Crystal & Symmetry & Case & Theory & Remark & Result \\
\hline
WPt5Zn4 & P4/mmm & - & r²SCAN+rVV10 & - & formation energy -0.53 eV per atom \\
(110) Sc₅MnCu₄ surface & P4/mmm & 6.7 Å film & r²SCAN & doubtful & net magnetic moment μ 0.38 μB per atom \\
InSbS₂ & Cm & - & r²SCAN+rVV10 & - & mean atomic volume 25.6 Å^3/atom \\
TiPt₄Se₈Te₂ & P3m1 & neutral tellurium vacancy (site 1 of 2), 45-atom cell & HSE06+D3(BJ) & - & net spin magnetization integrated over the cell 0.221 μB; max. atomic spin moment ms 0.087 μB \\
CoNi₃Ge₂Si₂ & Amm2 & - & GAM & - & density of electronic states g(E) within roughly 0.4 eV on either side of the Fermi level 0.290 states/eV per atom \\
TiNbZnSn & Pmmm & - & r²SCAN+SOC & - & density of electronic states g(E) within roughly 0.4 eV on either side of the Fermi level 0.480 states/eV per atom \\
Ba₂CaRuFe₂O₉ & P3̄m1 & - & OFR2 & - & density of electronic states g(E) within roughly 0.4 eV on either side of the Fermi level 0.372 states/eV per atom; spin polarisation in the vicinity of the Fermi level 20.91 %; max. atomic spin moment ms 3.117 μB \\
Zn2Ga3Al3 & Immm & (010) surface, 9.9 Å film & SevenNet-0 (machine-learned potential) & - & surface energy per unit area 0.42 J m-2 \\